First-principles data

PBEsol run on MgCd3S4 (R3m), Cu substituting for Mg, 1 in 4 finished: unit cell dimension a = 4.080 Å, lattice parameter c = 39.76 Å, average nearest-neighbor distance at the 4-coordinate dopant site = 2.324 Å, relative variation of the volume per atom = -1.571 %
r2SCAN+rVV10 run on GaS (R-3m), sheet, 4 layers finished: VBM depth below vacuum = 5.93 eV; vs expt.: GaS (P63/mmc): ionisation energy 6.5 eV
LDA run on Ge3Si3N8 (Cc), Sb_Ge (site 2 of 3), 1 out of 6 (remark: doubtful: the moment doesn't fit the electron count, so bands are partly filled on this k-mesh) finished: total magnetization of the cell = 0.721 μB, maximum local spin moment = 0.207 μB
PBE+D3 run on Si2GeSn(11-20) surface (R3m), 4.1 Å slab, dangling bonds saturated with H finished: calculated E_g (direct) = 2.177 eV
PBEsol run on tantalum nitride(10-10) surface (P6_3/mmc), 7.5 Å thin film finished: mean density of states in a window of roughly ±0.2 eV centred on E_F = 0.458 states/eV per atom
PBEsol run on palladium tetrafluoride(100) surface (I4_1md), 9.9 Å thin film finished: vacuum work function = 8.72 eV
PBE run on Lu2TaNbO8 (Immm) finished: direction-averaged hole mass m_h (harmonic mean) = 3.265 mₑ
LDA run on rock-salt MgS (Fm-3m), (001) surface, 10.4 Å film finished: VBM depth below vacuum = 5.94 eV
r2SCAN run on Ba2SrTi3O9 (Pm), neutral Ba vacancy (site 1 of 2), 30-atom cell finished: avg. 1NN radial relaxation around the defect (+ outward, − inward) = 0.024 Å, max. displacement of host atoms = 0.120 Å
r2SCAN run on Pa3Sb4 (I-43d) finished: mean density of states in a window of roughly ±0.4 eV centred on E_F = 2.264 states/eV per atom
PBEsol run on Li4Ag2InBi(11-20) surface (R3m), 9.3 Å thin film finished: vacuum work function = 3.92 eV
HSE06@PBE run on anti-CdCl2-type Cs2O (R-3m), (11-20) surface, 10.3 Å film finished: EA = 1.25 eV; vs expt.: Cs2O (R-3m): electron affinity 0.6 eV (approximate)
PBE+D3(BJ) run on WMoO4 (P-6m2), V_Mo^{0}, 24-atom simulation cell finished: avg. 1NN radial relaxation around the defect (+ outward, − inward) = 0.091 Å, max. displacement of host atoms = 0.136 Å
PBE run on Fe4Ni(110) surface (I4/m), 9.0 Å thin film finished: vacuum work function = 4.03 eV
LAK run on TaSiCSn (Pmm2), Al_Ta, Al doping level: 25% finished: mean density of states in a window of roughly ±0.4 eV centred on E_F = 0.317 states/eV per atom
PBEsol run on CoNi(110) surface (P4/mmm), 6.9 Å thin film finished: γ_surf = 2.83 J/m²
optB88-vdW run on ZrMo3Te8 (Pm) finished: mean density of states in a window of roughly ±0.4 eV centred on E_F = 0.538 states/eV per atom
LDA run on FeCo3(111) surface (Pm-3m), 8.0 Å thin film finished: mean density of states in a window of roughly ±0.2 eV centred on E_F = 1.057 states/eV per atom, degree of spin polarisation around E_F = -69.26 %, maximum local spin moment = 2.722 μB
rev-vdW-DF2 run on PdNb2S3Se3 (Cm), nanosheet, 1L finished: calculated electronic band gap = 0.00 eV
PBEsol run on TiCuAl4 (Cmmm), Al_Cu^{0}, 24-atom simulation cell finished: mean density of states in a window of roughly ±0.4 eV centred on E_F = 0.520 states/eV per atom
HSE06@PBE run on K2PtH4 (I4/mmm), (100) surface, 8.5 Å film finished: EA = 2.06 eV
PBE run on zinc silicon nitride(11-20) surface (R3m), 9.3 Å thin film finished: mean nearest-neighbor separation = 1.770 Å, height difference between the highest and lowest nuclei in the film = 8.515 Å, shortest interatomic contact = 1.643 Å
PBEsol run on ScHfSi(10-10) surface (P6_3/mmc), 4.0 Å thin film finished: vacuum work function = 3.09 eV
PET-OMAD-S (machine-learned potential) run on Ti2CN(11-20) surface (R-3m), 6.1 Å thin film finished: γ_surf = 3.46 J/m²
PBEsol run on MgCdZn6O8 (Cm), Al_Zn (site 4 of 4), Al doping level: 5.56% finished: calculated largest energy gap near the Fermi level = 0.790 eV, calculated gap between the highest occupied and lowest unoccupied levels = 0.000 eV
PBE+D3 run on GeSSe (P2/m), nanosheet, 3-layer stack finished: vacuum work function = 5.51 eV
WC run on LiFeN (P63mc) finished: calculated E_g (direct) = 0.613 eV
PBEsol run on CsBrF(110) surface (I4/mmm), 9.1 Å thin film finished: γ_surf = 0.09 J/m²
SevenNet-l3i5 (machine-learned potential) run on silver chromium disulfide(11-20) surface (R3m), 6.9 Å thin film finished: γ_surf = 0.46 J/m²
LDA run on TiTaSi4(010) surface (Amm2), 5.3 Å thin film finished: vacuum work function = 4.59 eV
RPBE run on W2CoB2(100) surface (Immm), 6.3 Å thin film finished: mean density of states in a window of roughly ±0.2 eV centred on E_F = 0.550 states/eV per atom
PBE+D3(BJ) run on TaNBr (P3m1) finished: average volume per atom = 17.1 Å3/atom